Computed values

At the ωB97M-V/SMD//B3LYP-D4 level, the W-O bond cleavage of cluster WO$_2$(OH)-OWO$_2$OH (modelling WO$_3$) by aqueous oxalic acid (3 further explicit waters, etchant at 1 mol/L, an alternative to the lowest path found, a path on which the metal first binds the new group) (remark: this method missed its lab check; rough, as a constrained structure stands in for a saddle; the metal has fewer neighbors than in many solids, so may react far more easily than its film; the metal may hold too few waters; ωB97M-V's barriers on metals are below measured ones; forms with a further bridge, which can be much lower, were left out) shows an overall free-energy barrier ΔG‡ (25 °C, largest climb from the reactants or any earlier minimum) of 43.6 kJ mol⁻¹.
According to transition-state theory on ωB97M-V//r2SCAN+rVV10, the reaction O-H* + ZrCp(NMe2)3 → O-Zr(C5H5)(NMe2)2* + HNMe2 (first ligand exchange) on hydroxylated monoclinic HfO$_2$($\bar{1}$11) with 2.3 terminal OH, 2.3 bridging OH and 2.3 H$_2$O per nm² (1.31 nm² cell) (remark: r2SCAN+rVV10 missed its lab check on barriers) has a base-10 logarithm of the rate constant (s⁻¹) at 100 °C, with the adsorbed state as the initial state of 10.8, a base-10 logarithm of the rate constant (s⁻¹) at 200 °C, with the adsorbed state as the initial state of 11.3, a base-10 logarithm of the rate constant (s⁻¹) at 300 °C, with the adsorbed state as the initial state of 11.6 and a base-10 logarithm of the rate constant (s⁻¹) at 400 °C, with the adsorbed state as the initial state of 11.9.
At the HSE06 on r2SCAN geometries level, an O atom (bonded to 1 In and 2 Ga; 3.69 Å from the defect) at interstitial H (charge +1; as a hydroxyl; nearest metals Ga at 2.3 Å, Ga at 2.4 Å, Ga at 2.7 Å, Ga at 2.8 Å and In at 2.9 Å) in non-crystalline In-Ga oxide of metal composition In:Ga = 1:1 (remark: such values missed their lab check; a learned potential made the glass) shows a ¹⁷O quadrupole coupling C_Q (eQV_zz/h) of 5.55 MHz.
According to DFT (PBEsol), the band of the bend of IrH bonded to 9 Ir (2 modes per cell) at the reacting site before the step Cl* + H* → HCl (earlier: HCl dissociates at a bond to H) on uncovered (111) face of iridium (1.0 nm² cell) (remark: such values missed their lab check in r2SCAN+rVV10) has a harmonic band position averaged over modes with intensities as weights of 405 cm-1.
According to hybrid DFT (HSE06), the complex formed by a N-on-O substitution and an O vacancy defect in hexagonal La$_2$O$_3$ in P$\bar{3}$m1 (charge 0, spin 1/2, on the O site with 6 La at a mean 2.73 Å and the O site with 4 La at a mean 2.39 Å, about Cs symmetry, nucleus: La with 6 O at 2.36 to 2.85 Å and 1 N at 2.41 Å, 5.49 Å from the atom with the most spin) (remark: the isotropic part lacks core polarization) has a principal ¹³⁹La hyperfine coupling of smallest magnitude of 13.1 MHz, a lanthanum-139 principal hyperfine constant A$_2$ (second largest in magnitude) of 13.3 MHz and an eigenvalue of the ¹³⁹La hyperfine interaction tensor with the largest absolute value of 13.7 MHz.
According to PBE0-D3(BJ)//ωB97X-D3(BJ), the gas-phase protolysis Ru(dmpd)2 + N2H4 → Ru(NH2NH)(dmpd) + Hdmpd (Hdmpd: 2,4-dimethyl-1,3-pentadiene, dmpd: 2,4-dimethylpentadienyl) (remark: the same calculation in ωB97M-V missed its lab check on activation energies; the saddle lies below the separated products) has an activation enthalpy at 298 K relative to the separated reactants on the singlet surface of 46.9 kJ mol⁻¹.
According to HSE06 ΔSCF on r2SCAN+rVV10 geometries, a C atom (in CF2; bonded to 2 F, and to N of the surface) of reacted CF4 (split into CF2 (on N) and 2 × F (on Si)) on bare β-Si3N4(0001) (coverage 0.67 per nm²) (remark: its lab check passed, but had no case like this; the surface is metastable, as it has a lower form; other products may be lower; less sure, as electrons probably drifted into a level that the hole pulls down) has a C 1s binding energy (referenced to the vacuum level of the adsorbate-free surface, calibrated to one measured line) of 296.57 eV.
At the DFT (r2SCAN) level, a B-on-Ge substitution in α-quartz GeO$_2$ (net spin 1 μB at charge 0 and 0 μB at charge -1) (remark: this method missed its lab check) shows a (0/−1) charge transition level above the VBM of 1.15 eV and a (0/−1) charge transition level below the CBM of 3.06 eV.
According to RPBE//r2SCAN+rVV10, the reaction SnCl3* + H* → SnCl2* + HCl(g) (elimination from an adsorbed fragment; the group's Cl leaves with the other site's H) at the two atoms of one dimer (Ge-SnCl3 and Ge-H) on otherwise H-saturated Ge(001)(2×1) (2.56 nm² cell) (remark: not checked against measurements; the surface rearranged as it relaxed) has an energy of reaction to the separated products, best of the sites examined of 0.58 eV.
At the r2SCAN+rVV10 level, a 5-atom tin cluster supported on monolayer PtSe$_2$ in the 1T phase (lowest heaped or upright form) shows a r$_{min}$(Sn-Sn) within the cluster of 2.83 Å, a minimum distance to surface Se atoms of 2.92 Å, a cluster charge by Bader (QTAIM) partitioning of 0.54 e, a sum of the Hirshfeld spin moments of the cluster atoms of 0.0 μ_B and an adhesion energy relative to the free cluster frozen in its supported geometry (positive = bound) of 1.94 eV.
At the RPBE at r2SCAN's lattice level, a native N interstitial in BN in F$\bar{4}$3m (charge +1, D2d symmetry, local vibrational mode: the only one, mainly a stretch of N-N) shows a harm. freq. of 1669 cm-1.
According to RPBE on r2SCAN+rVV10 geometries, one scandium atom on an unsupported, defect-free monolayer of 1T-PtS$_2$ (remark: the same calculation in r2SCAN+rVV10 missed its lab check; at its deepest site the atom has taken the place of one Pt, which it pushed off) has an adsorption energy at the most stable site, relative to the isolated atom (positive = bound) of 5.35 eV.
At the HSE06 (partly with r2SCAN force constants) + T-matrix and Boltzmann transport level, Pd on Ga's site in beta-Ga2O3 in C2/m (octahedral Ga site, charge +1, no free-carrier scattering, 1e20 defects/cm³) (remark: the same calculation in r2SCAN missed its lab check on dopants that give free carriers; the defect's scattering is probably a little low) shows an average phonon-defect scattering rate at 1.5 THz of 0.64 ns⁻¹, an average phonon-defect scattering rate at 2 THz of 2.6 ns⁻¹, an average phonon-defect scattering rate at 3 THz of 10 ns⁻¹, an average phonon-defect scattering rate at 4 THz of 35 ns⁻¹ and an average phonon-defect scattering rate at 6 THz of 35 ns⁻¹.
At the LAK on r2SCAN geometries level, a Ga atom (bonded to 5 O; 3.31 Å from the defect) at interstitial H (charge +1; as a hydroxyl; nearest metals Ga at 2.3 Å, Zn at 2.4 Å, Zn at 2.8 Å, Ga at 3.0 Å and Ga at 3.3 Å) in amorphous Ga-Zn oxide (Ga:Zn = 5:1) (remark: such values missed their lab check; a learned potential made the glass) shows a ⁷¹Ga C_Q of 20.0 MHz.
According to DFT (r2SCAN), a vacant O site with NH introduced, near the interface of amorphous Al$_2$O$_3$ on amorphous In$_3$GaZn$_2$O$_8$ (0.4 Å into the amorphous In3GaZn2O8 from interface 1) (remark: one site in one model; a lower structure may be missing; the passivant doesn't stay bonded at the defect; includes a wider rearrangement of the stack; an unsure charge correction; not checked against measurements) has an E$_{bind}$(NH) (relative to the isolated radical, Fermi energy at the VBM of amorphous In$_3$GaZn$_2$O$_8$, positive if exothermic) of 3.84 eV.
At the DFT (r2SCAN) level, Ge on Si's site next to interstitial Cu in diamond cubic Si in Fd-3m (net spin 0 μB at charge +1 and 1 μB at charge 0) (remark: depends on the cell's size) shows a ΔQ (+1/0) of 0.25 amu^½ Å and a maximum ionic displacement between the +1 and 0 charge states of 0.01 Å.
At the HSE06 on r2SCAN geometries level, an In atom (bonded to 5 O; 3.80 Å from the defect) at an O vacancy holding two H (charge 0; as two H on metals; the missing O was bonded to 2 Ga and 1 Zn; nearest metals Zn at 1.7 Å, Ga at 1.9 Å, Ga at 2.1 Å, Ga at 3.1 Å and Zn at 3.3 Å) in amorphous In-Ga-Zn oxide (In:Ga:Zn = 1:2:1) (remark: such values missed their lab check, which had only other elements; a learned potential made the glass) shows a C_Q(¹¹⁵In) of 122 MHz.
At the PW6B95-D3(BJ)//ωB97X-D3(BJ) level, the vapor-phase conversion of BBr$_3$ and SiCl$_4$ into BBr$_2$Cl and SiBrCl$_3$ by exchange of ligands (remark: not checked against measurements) shows an activation enthalpy at 298 K relative to the separated reactants on the singlet surface of 126.1 kJ mol⁻¹.
At the rev-vdW-DF2 level, the decomposition of Al(CH$_3$)$_2$Cl* to Al(CH$_3$)$_2$* + Cl* over Al/Sc-terminated Al$_3$Sc(111) in the presence of preadsorbed atomic bromine (7.7 atoms/nm²) (1.16 nm² cell) (remark: this method missed its lab check on clean surfaces' barriers; the saddle has no imaginary mode on a rigid slab; the saddle is mainly another motion than the bond's breaking) shows a reaction barrier measured from the adsorbed reactant of 1.02 eV.
According to BEEF-vdW on rev-vdW-DF2 geometries, an ordered monolayer of the phosphonic acid C11H25O3P (R-PO(OH)2 → RPO3H* + ½ H2, R = undecyl) on clean (110) facet of RuAl (3.99 molecules per nm², 1 per cell) (remark: not checked against measurements; r2SCAN+rVV10's magnetism here may be an artefact) has a SAM formation energy per molecule vs the unfunctionalized surface and gas-phase precursor (negative if exothermic) of -2.01 eV and a Φ$_{bare}$ of 4.90 eV.
According to rev-vdW-DF2, subsurface interstitial N in stepped Ru(10$\bar{1}$5) (the most weakly bound atom of an adsorbed layer of 9.9 N atoms/nm² (10 per cell), with the others left on the surface, most stable site 2.15 to 4.3 Å deep) has a maximum displacement of a substrate atom due to all N atoms in the supercell of 0.41 Å and a total host strain energy E$_{strain}$ from all N atoms in the cell of 3.66 eV.
At the optB88-vdW//rev-vdW-DF2 level, the reaction Ni(acac)* → Ni(CH3C(O)CHC(CH2)O)* + H* on Al-terminated NiAl(100) (acac: acetylacetonate) (remark: this method puts whole depositions too far uphill) shows a ΔE$_{rxn}$ (species adsorbed separately) of -0.88 eV.
According to binary-encounter-Bethe (BEB) theory on G0W0 levels//ωB97X-D3(BJ), gaseous TaF5(PMe3) (name: pentafluoro(trimethylphosphine)tantalum) (remark: not checked against measurements) has a total electron-impact ionization cross section Q$_{ion}$(100 eV) of 21.7 Å², a total electron-impact ionization cross section Q$_{ion}$(200 eV) of 18.5 Å², a total electron-impact ionization cross section Q$_{ion}$(500 eV) of 11.6 Å² and a total electron-impact ionization cross section Q$_{ion}$(1000 eV) of 7.20 Å².
At the r2SCAN+rVV10 level, the reaction N-TiF3* + NH3 → N-TiF2(NH2)* + HF (co-reactant's ligand exchange; following N-H* + TiF4 → N-TiF3* + HF; the grafted Ti is bonded to one N of the surface) on TiN(111) terminated by a full NH layer at the next N lattice sites (0.93 nm² cell) shows a ZPE correction to the activation barrier, relative to the adsorbed state of -0.11 eV, a zero-point energy correction to the transition-state energy relative to the separated reactants of 0.01 eV, a ZPE(adsorbed state before reaction) − ZPE(separated reactants) of 0.12 eV and a difference in zero-point energy between the separated products and the separated reactants (products minus reactants) of -0.06 eV.
According to PBEsol on HSE06 geometries, the complex formed by a Ca-on-Al substitution and a Ca-on-Al substitution in AlN (charge +1, spin 3/2, about C1 symmetry, nucleus: N with 3 Al at 1.90 to 1.95 Å and 1 Ca at 2.19 Å, 3.46 Å from the atom with the most spin) (remark: the ground state is unsure) has an isotropic hyperfine parameter A$_{iso}$ of ¹⁴N of 5.28 MHz, a nitrogen-14 anisotropic hyperfine parameter (A∥ − a)/2 of 8.67 MHz, a ¹⁴N quadrupole coupling constant e²qQ/h of 3.23 MHz and a spin density integrated over the atom's Voronoi cell of 0.549 electrons.
According to DFT (r2SCAN), O_i near the o-Hf$_{0.5}$Zr$_{0.5}$O$_2$(100)/a-SiO$_2$ interface (3.0 Å into the orthorhombic Hf0.5Zr0.5O2 from interface 2, bonded to 1 Hf + 2 Zr at charge +1, bonded to 1 Hf + 2 Zr at charge -2) (remark: one site in one model; the defect moves or rebonds away from this site; its depth differs with its charge; the same calculation in HSE06 missed its lab check) has a spacing of the (q/q−1) and (q+1/q) charge transition levels, U_eff = ε(q/q−1) − ε(q+1/q), at q = -1 of -0.96 eV.
At the HSE06 on r2SCAN geometries level, an O atom (neighbours Ga at 1.91 Å (which has 4 O), Zn at 2.10 Å (4 O), Zn at 2.17 Å (4 O), In at 2.26 Å (5 O); 2.95 Å from the defect) at interstitial H (charge -1; as H on metal; nearest metals Zn at 1.7 Å, Zn at 1.8 Å, Zn at 1.9 Å, Ga at 3.5 Å and In at 3.5 Å) in amorphous In-Ga-Zn oxide (In:Ga:Zn = 2:1:3) (remark: such values missed their lab check; a learned potential made the glass; usually not the lowest form at this charge; includes a lasting rearrangement of the glass; the sign means little, as η is near 1) shows a ¹⁷O quadrupole coupling C_Q (eQV_zz/h) of -3.57 MHz and an electric-field-gradient (EFG) asymmetry η of 0.90.
At the rev-vdW-DF2 with spin-orbit coupling level, a bilayer of MoSiGeN4 (N-Si-N-Mo-N-Ge-N from the bottom) on WSi2N4 in AbBcBbA CaAbAaC stacking (sites lettered from the bottom, anions in capitals, strained to a common lattice) (remark: not checked against measurements) shows a calculated band gap of 1.46 eV.
At the r2SCAN on HSE06 geometries level, the complex formed by an Al-on-Y substitution and a Si-on-Y substitution in cubic Y$_2$O$_3$ (charge 0, spin 1/2, on the Y site with 6 O at a mean 2.28 Å and the Y site with 6 O at a mean 2.28 Å, about C1 symmetry, nucleus: O with 4 Y at 2.23 to 2.29 Å, 4.26 Å from the atom with the most spin) (remark: this charge is never the stable one) shows a ¹⁷O nuclear quadrupole coupling e²Qq/h of -1.07 MHz and a spin density integrated over the atom's Voronoi cell of 0.064 electrons.
At the PBEsol + harmonic transition-state theory on rescaled r2SCAN geometries and vibrations level, N migration by the interstitial mechanism in Ni2Al3 in P-3m1 (in the slowest direction, along [001]) (remark: not checked against measurements; the lowest interstitial has a host atom off its site, which may take a high barrier to reach; in the undisturbed crystal it would dissolve less, bind to vacancies more strongly and perhaps move faster; the barrier within one plane is at rougher settings; one hop wasn't confirmed by a DFT saddle, so a barrier may be higher; reaching this path from the most stable site may cost more) shows a log10 of the diffusion coefficient in m²/s at 100 °C of -31.8, a log10 of the diffusion coefficient in m²/s at 400 °C of -20.5, a log10 of the diffusion coefficient in m²/s at 800 °C of -15.3, an apparent activation energy of the diffusion coefficient at 400 °C of 1.87 eV and a base-10 logarithm of the Arrhenius prefactor for diffusion in m²/s at 400 °C of -6.5.
According to r2SCAN+rVV10, the ligand transfer F* + Ga(CH3)3 → CH3* + GaF(CH3)2, which hands CH3 to a top Al atom (originally bonded to 6 F) on α-AlF$_3$(01$\bar{1}$2), six-coordinated site (1.92 nm² cell) (remark: the saddle may be that of another motion) has an interatomic C-Al distance in the activated complex (bond made by the reaction) of 3.36 Å, an interatomic Ga-F distance in the activated complex (bond made by the reaction) of 3.00 Å, an interatomic Ga-C distance in the activated complex (bond cleaved by the reaction) of 1.97 Å, an interatomic F-Al distance in the activated complex (bond cleaved by the reaction) of 2.24 Å and an ω$_{imag}$ at the TS, lower bound on its absolute value of 120 cm-1.
At the ωB97M-V/C-PCM//B3LYP-D4 level, the aqueous cleavage of the Ge-N bond of GeF3-NH2 (a cluster model of the oxidised surface of a nitride of Ge) by HF (3 further explicit waters, etchant at 1 mol/L, associative path) (remark: this method missed its lab check) shows a ΔG of the reactant complex vs. separated reactants (25 °C) of 35.2 kJ mol⁻¹, a ΔG for forming the first intermediate, an adduct, from the separate reactants at 25 °C of -14.4 kJ mol⁻¹, a relative Gibbs energy of TS2 (2 H transfers, 25 °C, separated reactants = 0) of -11.9 kJ mol⁻¹, a G(INT2, adduct) − G(separated reactants) at 25 °C of -48.9 kJ mol⁻¹, a relative Gibbs energy of the third transition state (Ge-O bond formation, 25 °C, separated reactants = 0) of -39.7 kJ mol⁻¹ and a G(INT3, adduct) − G(separated reactants) at 25 °C of -102.0 kJ mol⁻¹.